Crystal, Space group, Case, Method, Remark, Result
MoGe, P213, "(001) surface, 7.5 Å film", PBE, -, specific surface energy 1.67 J/m^2
tetragonal CuPt, P4/mmm, "neutral Cu monovacancy (next to 12 Cu), 24-atom supercell, Pt-rich conditions", PBE, -, formation energy 0.95 eV
rhombohedral Mo2P2O, R-3m, "(0001) surface, film thickness 12.4 Å", PET-MAD-S 1.6 (machine-learned potential), -, specific surface energy 0.94 J/m^2
trigonal Ge2SiC, P3m1, "neutral antisite Ge on the C sublattice, 36-atom cell, μ_i = μ_i(pure element)", LDA, doubtful: it includes the strain energy of another functional's geometry, formation energy -2.71 eV
W4Mo, -, "slab cut parallel to the (100) plane, ~13 Å thick ({211} of the parent cubic lattice), outermost W replaced by Ru", PBEsol, -, electronic density of states near the Fermi level (within about 0.2 eV) 0.918 states/eV per atom
tetragonal HfCoNiSi2, I-4m2, -, PBEsol, -, formation energy -0.81 eV atom⁻¹
monoclinic InGaBAlP4, Pm, -, PW91, doubtful: it includes the strain energy of another functional's geometry, ΔH_mix relative to InGa2AlP4 (Amm2) and InB2AlP4 (Amm2) 23.06 meV per atom
monoclinic Ge4SSe3, Pm, "neutral Ge monovacancy (site 4 of 4), 32-atom cell, μ_i = μ_i(pure element)", rVV10, -, formation energy 1.73 eV